Simulation summary

r2SCAN+rVV10 gives CuO5Ra4 (I4/m, No. 87) a largest atomic moment of 0.61 μB, a magnetisation of 0.00 T and a lead of parallel spins over the best other order of -2 meV per magnetic atom. GGA-PBE predicts that Pu2Pt3Ga (R-3m) has a largest atomic moment of 5.04 μB, a magnetisation of 1.13 T, a size of the spin polarisation at Fermi level of 81 % and a lead of parallel spins over the best other order of 14 meV per magnetic atom. GGA-PBE gives F6FeK2 (Fm-3m, No. 225) a largest atomic moment of 1.59 μB, a magnetisation of 0.16 T and a size of the spin polarisation at Fermi level of 100 %. r2SCAN+U predicts that AlCrLi2O4 (Pc, No. 7) has a largest atomic moment of 2.37 μB, a magnetisation of 0.00 T and a lead of parallel spins over the best other order of -95 meV per magnetic atom.